Relaxed structures from a DFT study of MoF6 adsorbed on GaN(0001), with NH2 on three in four of the top Ga atoms and NH3 on the rest

They can include metastable forms and reference structures, such as a clean host or a free molecule. Learned potentials proposed many of the starting structures, and made any amorphous part.

A slab (F6Ga48H36MoN60), relaxed in r2SCAN+rVV10 with the first 57 atoms held:
151
Lattice="11.0056 0 0 -5.5028 9.5311 0 0 0 33" pbc="T T F"
H 1.828 0.011 5
H -0.904 1.588 5
H 1.828 3.165 5
H 7.331 3.188 5
H 4.598 4.766 5
H 7.33 6.342 5
H 1.827 6.365 5
H -0.904 7.942 5
H 1.828 9.52 5
N 7.339 0.003 6.02
N 4.586 1.588 5.954
N 10.085 1.588 6.02
N 1.836 3.18 6.02
N 7.339 3.174 6.02
N -0.917 4.766 5.954
N 4.582 4.766 6.02
N -3.667 6.357 6.02
N 1.836 6.351 6.02
N -0.921 7.942 6.02
N 4.586 7.943 5.954
N -3.667 9.528 6.02
Ga 3.708 0.068 6.603
Ga 0.917 1.588 6.64
Ga 6.341 1.589 6.604
Ga 3.708 3.109 6.603
Ga -1.795 3.245 6.604
Ga 0.839 4.766 6.603
Ga 6.42 4.766 6.64
Ga -1.795 6.286 6.603
Ga 3.708 6.422 6.603
Ga 0.917 7.943 6.64
Ga 6.342 7.943 6.603
Ga 3.708 9.463 6.604
N 3.668 0 8.56
N 9.171 0 8.56
N 0.917 1.589 8.56
N 6.42 1.589 8.56
N -1.834 3.177 8.56
N 3.668 3.177 8.56
N 0.917 4.766 8.56
N 6.42 4.766 8.56
N -1.834 6.354 8.56
N 3.668 6.354 8.56
N -4.586 7.943 8.56
N 0.917 7.943 8.56
Ga 1.834 0 9.198
Ga 7.337 0 9.198
Ga -0.917 1.589 9.198
Ga 4.586 1.589 9.198
Ga 1.834 3.177 9.198
Ga 7.337 3.177 9.198
Ga -0.917 4.766 9.198
Ga 4.586 4.766 9.198
Ga -3.668 6.354 9.198
Ga 1.834 6.354 9.198
Ga -0.917 7.943 9.198
Ga 4.586 7.943 9.198
N 1.836 0.004 11.143
N -0.912 1.585 11.137
N 4.586 1.587 11.146
N 1.83 3.172 11.136
N 7.338 3.181 11.136
N -0.918 4.766 11.144
N 4.591 4.765 11.135
N 1.831 6.36 11.136
N 7.334 6.354 11.143
N -0.915 7.941 11.143
N 4.586 7.944 11.145
N 1.83 9.528 11.137
Ga 9.164 0.004 11.785
Ga 0.917 1.587 11.807
Ga 6.427 1.591 11.784
Ga 3.665 3.181 11.779
Ga 9.172 3.169 11.784
Ga 0.923 4.766 11.78
Ga 6.42 4.763 11.799
Ga 3.666 6.349 11.78
Ga -1.837 6.355 11.79
Ga -4.583 7.948 11.79
Ga 0.916 7.944 11.806
Ga -1.834 9.526 11.795
N 9.158 0.005 13.725
N 0.918 1.587 13.744
N 6.431 1.599 13.723
N 3.665 3.187 13.716
N 9.175 3.163 13.723
N 0.926 4.767 13.716
N 6.421 4.765 13.735
N -1.84 6.35 13.74
N 3.665 6.347 13.716
N 0.914 7.944 13.743
N -4.585 7.956 13.741
N -1.826 9.525 13.746
Ga 4.592 1.603 14.292
Ga -0.908 4.754 14.297
Ga 4.573 7.942 14.297
Ga 1.845 0.014 14.413
Ga 7.324 0.003 14.403
Ga -0.911 1.578 14.403
Ga 1.834 3.18 14.397
Ga 7.345 3.188 14.399
Ga 4.588 4.766 14.395
Ga 1.836 6.356 14.397
Ga 7.322 6.356 14.384
Ga -0.91 7.928 14.413
N 7.177 0.077 16.313
N 1.973 0.163 16.308
N 10.099 1.424 16.313
N 4.645 1.694 16.282
N 1.736 3.198 16.306
N 7.479 3.272 16.308
N -0.853 4.665 16.285
N 4.631 4.681 16.305
N 1.901 6.44 16.305
N 7.144 6.396 16.276
N -0.851 7.734 16.309
N 4.457 7.95 16.286
H 4.696 2.696 16.548
H -0.004 4.127 16.547
H 3.56 7.491 16.544
H 5.485 1.177 16.593
H 1.844 2.222 16.594
H -1.712 4.192 16.609
H 5.43 5.25 16.595
H 0.999 6.828 16.59
H 4.479 8.936 16.595
H 8.032 0.456 16.711
H 3.788 1.283 16.659
H -0.073 1.871 16.686
H 9.343 1.981 16.704
H 7.36 2.346 16.709
H 2.551 3.652 16.709
H 6.701 3.798 16.695
H 3.838 5.166 16.716
H 1.895 5.51 16.714
H -0.786 5.613 16.666
H -3.683 7.303 16.689
H 5.229 7.418 16.69
H -1.742 7.489 16.723
H 1.644 8.663 16.686
H -2.87 9.063 16.744
H 1.107 0.118 16.834
H 7.649 5.699 16.81
H -0.476 8.517 16.831
F -2.941 7.921 18.903
F -2.746 5.351 18.959
F 5.915 6.49 18.992
Mo -3.579 6.6 20.043
F 6.794 5.254 21.11
F -2.062 6.734 21.063
F -4.384 7.889 21.069

A slab (F6Ga48H36MoN60), relaxed in r2SCAN+rVV10 with the first 57 atoms held:
151
Lattice="11.0056 0 0 -5.5028 9.5311 0 0 0 33" pbc="T T F"
H 1.828 0.011 5
H -0.904 1.588 5
H 1.828 3.165 5
H 7.331 3.188 5
H 4.598 4.766 5
H 7.33 6.342 5
H 1.827 6.365 5
H -0.904 7.942 5
H 1.828 9.52 5
N 7.339 0.003 6.02
N 4.586 1.588 5.954
N 10.085 1.588 6.02
N 1.836 3.18 6.02
N 7.339 3.174 6.02
N -0.917 4.766 5.954
N 4.582 4.766 6.02
N -3.667 6.357 6.02
N 1.836 6.351 6.02
N -0.921 7.942 6.02
N 4.586 7.943 5.954
N -3.667 9.528 6.02
Ga 3.708 0.068 6.603
Ga 0.917 1.588 6.64
Ga 6.341 1.589 6.604
Ga 3.708 3.109 6.603
Ga -1.795 3.245 6.604
Ga 0.839 4.766 6.603
Ga 6.42 4.766 6.64
Ga -1.795 6.286 6.603
Ga 3.708 6.422 6.603
Ga 0.917 7.943 6.64
Ga 6.342 7.943 6.603
Ga 3.708 9.463 6.604
N 3.668 0 8.56
N 9.171 0 8.56
N 0.917 1.589 8.56
N 6.42 1.589 8.56
N -1.834 3.177 8.56
N 3.668 3.177 8.56
N 0.917 4.766 8.56
N 6.42 4.766 8.56
N -1.834 6.354 8.56
N 3.668 6.354 8.56
N -4.586 7.943 8.56
N 0.917 7.943 8.56
Ga 1.834 0 9.198
Ga 7.337 0 9.198
Ga -0.917 1.589 9.198
Ga 4.586 1.589 9.198
Ga 1.834 3.177 9.198
Ga 7.337 3.177 9.198
Ga -0.917 4.766 9.198
Ga 4.586 4.766 9.198
Ga -3.668 6.354 9.198
Ga 1.834 6.354 9.198
Ga -0.917 7.943 9.198
Ga 4.586 7.943 9.198
N 1.835 0.003 11.143
N -0.913 1.585 11.136
N 4.586 1.587 11.144
N 1.83 3.172 11.136
N 7.337 3.182 11.136
N -0.919 4.765 11.144
N 4.591 4.765 11.136
N 1.832 6.359 11.136
N 7.334 6.353 11.143
N -0.916 7.94 11.143
N 4.586 7.944 11.145
N 1.829 9.528 11.136
Ga 9.164 0.003 11.785
Ga 0.916 1.587 11.804
Ga 6.426 1.592 11.785
Ga 3.665 3.181 11.78
Ga 9.171 3.169 11.786
Ga 0.922 4.766 11.781
Ga 6.42 4.764 11.804
Ga 3.666 6.348 11.781
Ga -1.839 6.354 11.793
Ga -4.583 7.945 11.793
Ga 0.917 7.943 11.804
Ga -1.833 9.526 11.793
N 9.157 0.004 13.724
N 0.916 1.587 13.739
N 6.43 1.599 13.724
N 3.663 3.184 13.716
N 9.175 3.163 13.724
N 0.926 4.766 13.716
N 6.421 4.766 13.739
N -1.843 6.349 13.742
N 3.665 6.346 13.716
N 0.916 7.944 13.74
N -4.586 7.953 13.743
N -1.825 9.526 13.742
Ga 4.591 1.602 14.298
Ga -0.908 4.755 14.299
Ga 4.572 7.941 14.299
Ga 1.844 0.015 14.405
Ga 7.324 0.002 14.404
Ga -0.912 1.577 14.404
Ga 1.833 3.179 14.398
Ga 7.345 3.188 14.404
Ga 4.586 4.764 14.398
Ga 1.836 6.356 14.398
Ga 7.321 6.355 14.404
Ga -0.909 7.929 14.405
N 7.178 0.081 16.312
N 1.983 0.16 16.297
N 10.099 1.412 16.312
N 4.65 1.696 16.286
N 1.732 3.192 16.306
N 7.485 3.272 16.312
N -0.857 4.655 16.287
N 4.623 4.67 16.305
N 1.897 6.436 16.305
N 7.123 6.4 16.297
N -0.852 7.732 16.297
N 4.459 7.945 16.287
H 4.698 2.701 16.546
H -0.01 4.111 16.547
H 3.563 7.486 16.546
H 5.494 1.185 16.597
H 1.84 2.214 16.589
H -1.721 4.179 16.598
H 5.418 5.248 16.59
H 0.996 6.831 16.588
H 4.481 8.931 16.598
H 8.042 0.44 16.71
H 3.801 1.284 16.68
H -0.065 1.836 16.691
H 9.352 1.976 16.71
H 7.368 2.343 16.708
H 2.549 3.642 16.709
H 6.699 3.791 16.692
H 3.826 5.153 16.709
H 1.882 5.505 16.711
H -0.788 5.595 16.681
H -3.693 7.312 16.694
H -1.74 7.445 16.69
H 5.237 7.414 16.682
H 1.616 8.671 16.69
H -2.831 9.065 16.694
H 1.129 0.058 16.833
H 7.643 5.717 16.834
H -0.52 8.524 16.835
F -2.226 6.543 18.941
F -4.23 8.188 18.939
F -1.806 9.1 18.943
Mo -2.755 7.942 20.032
F -3.713 6.772 21.065
F -1.266 7.7 21.071
F -3.292 9.353 21.07

A slab (F6Ga48H36MoN60), relaxed in r2SCAN+rVV10 with the first 57 atoms held:
151
Lattice="11.0056 0 0 -5.5028 9.5311 0 0 0 33" pbc="T T F"
H 1.828 0.011 5
H -0.904 1.588 5
H 1.828 3.165 5
H 7.331 3.188 5
H 4.598 4.766 5
H 7.33 6.342 5
H 1.827 6.365 5
H -0.904 7.942 5
H 1.828 9.52 5
N 7.339 0.003 6.02
N 4.586 1.588 5.954
N 10.085 1.588 6.02
N 1.836 3.18 6.02
N 7.339 3.174 6.02
N -0.917 4.766 5.954
N 4.582 4.766 6.02
N -3.667 6.357 6.02
N 1.836 6.351 6.02
N -0.921 7.942 6.02
N 4.586 7.943 5.954
N -3.667 9.528 6.02
Ga 3.708 0.068 6.603
Ga 0.917 1.588 6.64
Ga 6.341 1.589 6.604
Ga 3.708 3.109 6.603
Ga -1.795 3.245 6.604
Ga 0.839 4.766 6.603
Ga 6.42 4.766 6.64
Ga -1.795 6.286 6.603
Ga 3.708 6.422 6.603
Ga 0.917 7.943 6.64
Ga 6.342 7.943 6.603
Ga 3.708 9.463 6.604
N 3.668 0 8.56
N 9.171 0 8.56
N 0.917 1.589 8.56
N 6.42 1.589 8.56
N -1.834 3.177 8.56
N 3.668 3.177 8.56
N 0.917 4.766 8.56
N 6.42 4.766 8.56
N -1.834 6.354 8.56
N 3.668 6.354 8.56
N -4.586 7.943 8.56
N 0.917 7.943 8.56
Ga 1.834 0 9.198
Ga 7.337 0 9.198
Ga -0.917 1.589 9.198
Ga 4.586 1.589 9.198
Ga 1.834 3.177 9.198
Ga 7.337 3.177 9.198
Ga -0.917 4.766 9.198
Ga 4.586 4.766 9.198
Ga -3.668 6.354 9.198
Ga 1.834 6.354 9.198
Ga -0.917 7.943 9.198
Ga 4.586 7.943 9.198
N 1.834 0.002 11.143
N -0.913 1.585 11.137
N 4.586 1.587 11.145
N 1.83 3.171 11.136
N 7.336 3.183 11.137
N -0.919 4.765 11.145
N 4.592 4.765 11.136
N 1.832 6.359 11.135
N 7.333 6.354 11.143
N -0.916 7.94 11.144
N 4.587 7.944 11.146
N 1.829 9.529 11.136
Ga 9.164 0.004 11.784
Ga 0.916 1.587 11.805
Ga 6.426 1.592 11.785
Ga 3.665 3.182 11.779
Ga 9.17 3.168 11.784
Ga 0.922 4.766 11.778
Ga 6.421 4.766 11.807
Ga 3.666 6.348 11.779
Ga -1.841 6.354 11.792
Ga -4.582 7.945 11.795
Ga 0.918 7.944 11.8
Ga -1.834 9.527 11.79
N 9.155 0.004 13.724
N 0.917 1.585 13.742
N 6.43 1.598 13.724
N 3.664 3.185 13.715
N 9.174 3.162 13.723
N 0.925 4.765 13.714
N 6.422 4.768 13.744
N -1.845 6.348 13.742
N 3.662 6.346 13.716
N 0.917 7.944 13.736
N -4.586 7.952 13.746
N -1.828 9.528 13.741
Ga 4.591 1.603 14.295
Ga -0.91 4.754 14.295
Ga 4.57 7.941 14.293
Ga 1.843 0.013 14.411
Ga 7.323 0.001 14.404
Ga 10.093 1.576 14.402
Ga 1.833 3.178 14.396
Ga 7.345 3.188 14.403
Ga 4.585 4.764 14.397
Ga 1.833 6.355 14.394
Ga 7.321 6.356 14.414
Ga -0.909 7.929 14.389
N 7.175 0.077 16.313
N 1.976 0.165 16.304
N 10.102 1.411 16.311
N 4.646 1.698 16.283
N 1.732 3.194 16.303
N 7.482 3.272 16.312
N -0.855 4.642 16.278
N 4.619 4.672 16.306
N 1.889 6.427 16.303
N 7.127 6.411 16.312
N -0.857 7.749 16.281
N 4.461 7.941 16.282
H 4.692 2.703 16.544
H -0.007 4.098 16.535
H 3.569 7.484 16.547
H 5.488 1.187 16.596
H 1.841 2.217 16.587
H -1.718 4.165 16.592
H 5.413 5.25 16.594
H 1.002 6.84 16.6
H 4.488 8.928 16.593
H 8.033 0.443 16.716
H 3.792 1.287 16.668
H -0.072 1.859 16.686
H 9.344 1.96 16.708
H 7.362 2.344 16.71
H 2.547 3.646 16.708
H 6.696 3.793 16.69
H 3.82 5.154 16.709
H 1.86 5.494 16.705
H -0.789 5.575 16.687
H -3.667 7.32 16.707
H 5.246 7.406 16.661
H -1.737 7.458 16.688
H 1.613 8.671 16.701
H -2.853 9.079 16.739
H 1.114 0.112 16.834
H 7.633 5.716 16.849
H -0.499 8.528 16.82
F -1.689 6.18 18.81
F -2.149 8.708 19.001
F 0.287 7.862 19.077
Mo -1.231 7.485 20.048
F -0.308 6.235 21.015
F -2.772 7.135 20.98
F -0.806 8.805 21.248

A slab (F6Ga48H36MoN60), relaxed in r2SCAN+rVV10 with the first 57 atoms held:
151
Lattice="11.0056 0 0 -5.5028 9.5311 0 0 0 33" pbc="T T F"
H 1.828 0.011 5
H -0.904 1.588 5
H 1.828 3.165 5
H 7.331 3.188 5
H 4.598 4.766 5
H 7.33 6.342 5
H 1.827 6.365 5
H -0.904 7.942 5
H 1.828 9.52 5
N 7.339 0.003 6.02
N 4.586 1.588 5.954
N 10.085 1.588 6.02
N 1.836 3.18 6.02
N 7.339 3.174 6.02
N -0.917 4.766 5.954
N 4.582 4.766 6.02
N -3.667 6.357 6.02
N 1.836 6.351 6.02
N -0.921 7.942 6.02
N 4.586 7.943 5.954
N -3.667 9.528 6.02
Ga 3.708 0.068 6.603
Ga 0.917 1.588 6.64
Ga 6.341 1.589 6.604
Ga 3.708 3.109 6.603
Ga -1.795 3.245 6.604
Ga 0.839 4.766 6.603
Ga 6.42 4.766 6.64
Ga -1.795 6.286 6.603
Ga 3.708 6.422 6.603
Ga 0.917 7.943 6.64
Ga 6.342 7.943 6.603
Ga 3.708 9.463 6.604
N 3.668 0 8.56
N 9.171 0 8.56
N 0.917 1.589 8.56
N 6.42 1.589 8.56
N -1.834 3.177 8.56
N 3.668 3.177 8.56
N 0.917 4.766 8.56
N 6.42 4.766 8.56
N -1.834 6.354 8.56
N 3.668 6.354 8.56
N -4.586 7.943 8.56
N 0.917 7.943 8.56
Ga 1.834 0 9.198
Ga 7.337 0 9.198
Ga -0.917 1.589 9.198
Ga 4.586 1.589 9.198
Ga 1.834 3.177 9.198
Ga 7.337 3.177 9.198
Ga -0.917 4.766 9.198
Ga 4.586 4.766 9.198
Ga -3.668 6.354 9.198
Ga 1.834 6.354 9.198
Ga -0.917 7.943 9.198
Ga 4.586 7.943 9.198
N 1.835 0.002 11.143
N -0.913 1.585 11.137
N 4.586 1.587 11.144
N 1.83 3.172 11.136
N 7.337 3.182 11.136
N -0.919 4.765 11.144
N 4.591 4.764 11.136
N 1.831 6.359 11.136
N 7.334 6.353 11.143
N -0.916 7.94 11.143
N 4.586 7.943 11.145
N 1.829 9.528 11.137
Ga 9.164 0.003 11.786
Ga 0.915 1.587 11.805
Ga 6.426 1.591 11.786
Ga 3.665 3.18 11.781
Ga 9.171 3.169 11.786
Ga 0.922 4.765 11.782
Ga 6.42 4.764 11.805
Ga 3.666 6.348 11.781
Ga -1.839 6.354 11.794
Ga -4.584 7.945 11.794
Ga 0.916 7.943 11.805
Ga -1.834 9.526 11.794
N 9.157 0.004 13.724
N 0.916 1.587 13.739
N 6.43 1.598 13.724
N 3.664 3.184 13.716
N 9.175 3.164 13.724
N 0.925 4.765 13.717
N 6.421 4.766 13.739
N -1.843 6.349 13.742
N 3.664 6.346 13.717
N 0.916 7.944 13.74
N -4.587 7.952 13.742
N -1.826 9.527 13.742
Ga 4.591 1.602 14.302
Ga -0.908 4.756 14.303
Ga 4.572 7.942 14.302
Ga 1.844 0.015 14.407
Ga 7.325 0.003 14.406
Ga -0.911 1.578 14.406
Ga 1.834 3.179 14.401
Ga 7.345 3.189 14.406
Ga 4.587 4.765 14.4
Ga 1.836 6.357 14.4
Ga 7.322 6.356 14.408
Ga -0.91 7.93 14.409
N 7.18 0.082 16.312
N 1.979 0.161 16.295
N 10.096 1.413 16.312
N 4.651 1.697 16.289
N 1.731 3.192 16.306
N 7.487 3.271 16.312
N -0.858 4.656 16.289
N 4.625 4.669 16.305
N 1.896 6.436 16.305
N 7.122 6.4 16.296
N -0.852 7.732 16.297
N 4.457 7.945 16.289
H 4.701 2.702 16.548
H 3.561 7.487 16.548
H 5.495 1.186 16.601
H 1.836 2.213 16.59
H -0.011 4.112 16.55
H -1.722 4.18 16.601
H 5.421 5.248 16.59
H 0.995 6.83 16.59
H 4.479 8.931 16.601
H 8.044 0.44 16.711
H 3.804 1.287 16.687
H -0.068 1.833 16.694
H 9.35 1.978 16.709
H 7.367 2.343 16.709
H 2.547 3.64 16.712
H 6.704 3.794 16.694
H 3.829 5.149 16.713
H 1.887 5.507 16.715
H -0.791 5.596 16.686
H -3.707 7.312 16.698
H -1.736 7.443 16.697
H 5.235 7.415 16.688
H 1.614 8.673 16.693
H -2.828 9.081 16.703
H 1.129 0.065 16.839
H 7.64 5.721 16.84
H -0.515 8.518 16.84
F -2.215 6.555 18.925
F -4.227 8.186 18.908
F -1.804 9.108 18.915
Mo -2.756 7.957 20.019
F -3.73 6.792 21.044
F -1.262 7.741 21.058
F -3.3 9.364 21.063
